r2SCANh run on MgSn2O5 in Cmcm finished: formation enthalpy = -2.1 eV atom⁻¹
HSE run on MgCd2Te3 in Cc finished: formation enthalpy = -0.7 eV atom⁻¹
r²SCAN run on monoclinic indium vanadate in C2/m finished: formation enthalpy = -2.3 eV atom⁻¹
r²SCAN run on Fe5Ga3 in Cmmm finished: formation enthalpy = -0.1 eV atom⁻¹
HSE run on Ag3AsS4 (silver thioarsenate) in Pmn21 finished: formation enthalpy = -0.2 eV atom⁻¹
r2SCAN+rVV10 run on CdInAlSe4 in I-4 finished: formation enthalpy = -0.8 eV atom⁻¹
r²SCAN run on Sc2GaP in Cmcm finished: formation enthalpy = -1.2 eV atom⁻¹
r2SCAN+rVV10 run on CaBi2Te4 in R-3m finished: formation enthalpy = -0.7 eV atom⁻¹
r²SCAN run on MnAu in P4/mmm finished: formation enthalpy = -0.3 eV atom⁻¹
r2SCAN+rVV10 run on NaGe2N3 in Cmc21 finished: formation enthalpy = -0.4 eV atom⁻¹
r2SCAN+rVV10 run on CsTeF5 (cesium pentafluorotellurate(IV)) in Pnma finished: formation enthalpy = -2.6 eV atom⁻¹
r²SCAN run on Y4MnS7 in Cm finished: formation enthalpy = -2.2 eV atom⁻¹